First-principles data

orthorhombic AlAs<sub>2</sub>GaSeZn in Pmn2<sub>1</sub>, orthorhombic by a photovoltaic cell's simulation (drift-diffusion, with HSE06's gap and AMSET on r2SCAN's bands) => laser power converter efficiency at a wavelength of 638 nm 46.8 %, FF (laser, λ = 638 nm) 81 %, zero-bias spectral responsivity (SR) at a laser wavelength of 638 nm 424 mA/W, PV cell open circuit voltage under laser light (λ = 638 nm) 1.36 V